A Si substitutional on N (site 2 of 2) in boron nitride (P-6m2) (sublattice concentration 1/18) was studied in r²SCAN+rVV10, where its net spin magnetic moment per cell equals 1 Bohr magnetons and its largest single-site spin moment (m_max) equals 0.273 Bohr magnetons.
Within DFT-LDA, zinc tin trioxide(001) (C2/m) (17.4 Å thick film) is found to have an ionization energy of 8.00 eV.
Within PET-OMAD-S+D3(BJ) (machine-learned potential), an isolated sheet of BiSc3SeTe5 (Cm) (2 layers thick) is found to have a cleavage energy Ecl of 0.79 J m⁻².
niobium monoarsenide(110) (I41md) (7.3 Å thick film) was studied in PET-MAD-S 1.6+D3(BJ) (machine-learned potential), where its surface formation energy equals 2.39 J m⁻².
Cs3RbBr2I2(10-10) (R-3m) (6.0 Å thick film) was studied in DFT (PBEsol), where its ionization energy equals 4.84 eV.
Neutral H at an interstitial site in C49 hafnium disilicide (Cmcm) (Hf-rich limit, 30-atom supercell) was studied in DFT (PBEsol), where its formation energy equals 0.95 eV.
Within DFT (PBE), an isolated sheet of vanadium(III) oxide bromide is found to have a workfunction of 4.89 eV.
The (11-20) surface of PbCdSeTe (R3m) (8.7 Å film) was studied in WC, where its computed minimum direct energy gap equals 1.797 eV.
Within DFT (PBEsol), the (001) surface of C54 TiSi2 (Fddd) (8.5 Å film) is found to have a surface formation energy of 2.17 J m⁻².
Within DFT (PBE), a Pt substitutional on Ir in A15 Mo3Ir (25% Pt-doped) is found to have a mean density of states in a window of roughly ±0.4 eV centred on EF of 1.085 states/eV per atom.
Ag3Cu3Sn2 (Pmm2) was studied in DFT (PBEsol), where its formation enthalpy equals 0.03 eV per atom.
β-MgPd3(111) (9.0 Å thick film) was studied in DFT-LDA, where its workfunction equals 4.88 eV.